Crystal, System, Functional, Remark, C_Q(⁶⁷Zn) [MHz], EFG asymmetry parameter η
amorphous InGaZnO4, "Zn atom (neighbours O at 1.89, 2.01 and 2.10 Å; H at 1.66 Å; nearest metal Ga at 3.02 Å; 1.66 Å from the defect) at an O vacancy holding one H (charge -1; as H on metal; the missing O was bonded to 1 Ga and 2 Zn; nearest metals Ga at 1.8 Å, Zn at 2.1 Å, In at 2.5 Å, Zn at 3.0 Å and Zn at 3.4 Å)", r2SCAN, "such values missed their lab check; a learned potential made the glass; metals trap two of the electrons, and in HSE06 such forms are almost never as stable as charge +1; includes a lasting rearrangement of the glass", -22.1, 0.70